Compound	Space group	System	Functional	Remark	Result
lutetium monosilicide	P21/m	-	r2SCAN	-	density of states N(E) averaged over approximately EF ± 0.4 eV 0.425 states/eV per atom; shear modulus (VRH average) 74.87 GPa; Hill Young's modulus EH 180.3 GPa; Poisson's ratio (Voigt–Reuss–Hill average) 0.204; longitudinal sound velocity vl (polycrystalline) 4.868 km s⁻¹; S-wave velocity of the polycrystalline material 2.968 km s⁻¹
Ag1 Al1 Cd2 S4	I-42m	-	r2SCAN-L	-	effective mass of electrons 0.20 m_e
Co1 Ir2 Ru1	Cm	-	PET-OMat-S (machine-learned potential)	-	average volume per atom 13.5 Å^3/atom
Hg3 Mg1 S4	P-43m	chlorine-for-sulfur substitution (Cl_S), sublattice concentration 1/32	PET-OMat-S (machine-learned potential)	-	substitution energy -1.17 eV
Ag1 O2 Rb1 S1 Tl4	P4/mmm	-	PBEsol+D3(BJ)	-	density of states N(E) averaged over approximately EF ± 0.4 eV 0.163 states/eV per atom
As3 Pd4 Sr2	I-4m2	(100) surface plane, 6.4 Å thick film	r2SCAN+D3(BJ)-ATM	-	surface energy per unit area 1.26 J m⁻²
Mg2Cd2S3Te	R3m	neutral Te vacancy, 32-atom cell	DD-r2SCANH	-	calculated maximum gap around the Fermi energy 1.601 eV; calculated E_gap (HOMO-LUMO) 1.601 eV
Mg14InGa	P4/mmm	-	r2SCAN	-	unit cell dimension a 6.293 Å; lattice constant c 8.874 Å
Al2 Mo1 Ti1	Imm2	-	OFR2	doubtful: it includes the strain energy of another functional's geometry	E_form -0.28 eV per atom
Mo1 Ti5	P-1	(110) surface plane, 7.9 Å thick film	PET-MAD-S 1.6 (machine-learned potential)	-	surface energy per unit area 2.47 J m⁻²
Bi1 O6 Pb2 Sc1	P21/c	(010) surface plane, 8.8 Å thick film	LDA	-	valence band maximum below the vacuum level 6.23 eV
C2 Mo1 U1	Pnma	(001) surface plane, 11.0 Å thick film	SCAN+rVV10	-	density of states N(E) averaged over approximately EF ± 0.2 eV 1.106 states/eV per atom
ScZrRuFe	F-43m	(110) surface, 6.7 Å film	HSE06	-	calculated band gap 0.00 eV
Co2 Fe5 Ni1	I4/mmm	neutral cobalt-on-iron antisite defect (Co_Fe) (next to 8 Fe), calculated in a cell of 32 atoms	r2SCAN	-	density of states N(E) averaged over approximately EF ± 0.4 eV 0.628 states/eV per atom; near-EF spin polarization -56.14 %; total spin magnetic moment of the cell 73.61 μ_B; largest local magnetic moment (spin contribution) 2.961 μ_B
Al3 Ga6 In1 P10	P1	-	optB88-vdW	doubtful	effective mass of electrons 0.39 m_e
Rh3Cu7	C2/m	(110) surface, 3.5 Å film	WC	-	calculated band gap 0.00 eV
LaAg2Al3	P6/mmm	neutral Al interstitial, 36-atom cell, from the pure elements	r2SCAN+SOC	doubtful: it includes the strain energy of another functional's geometry	formation enthalpy 1.92 eV
Ag1 Al12 Cu1 Pt2 Ru2	I4mm	-	PBEsol	-	E_form -0.33 eV per atom
YRu2Ga2B	P4/mmm	Pt substituting for Ru, 1 in 8	HISS	-	density of states N(E) averaged over approximately EF ± 0.4 eV 0.212 states/eV per atom
Ag1 Al5	P-3m1	(10-10) surface plane, 9.9 Å thick film	PBEsol	-	density of states N(E) averaged over approximately EF ± 0.2 eV 0.384 states/eV per atom
Ga3 Rh1 Sc2	P63/mmc	(10-10) surface plane, 13.6 Å thick film	optB88-vdW	doubtful: it includes the strain energy of another functional's geometry	surface energy per unit area 1.29 J m⁻²
Br1 Co1 Se1	P-1	phosphorus-for-selenium substitution (P_Se), sublattice concentration 1/12	HSE06	-	calculated maximum gap around the Fermi energy 1.796 eV; calculated E_gap (HOMO-LUMO) 1.796 eV; total spin magnetic moment of the cell 1 μ_B; largest local magnetic moment (spin contribution) 0.633 μ_B
Ag1 Ga1 Sc1	P31m	gold-for-silver substitution (Au_Ag) (next to 3 Ga and 6 Sc), sublattice concentration 1/9	r2SCAN	-	density of states N(E) averaged over approximately EF ± 0.4 eV 0.415 states/eV per atom
As2 Ga4 N1 P1	Amm2	neutral missing arsenic atom (V_As), relative to the pure elements, supercell of 32 atoms	r2SCAN	-	formation enthalpy 2.23 eV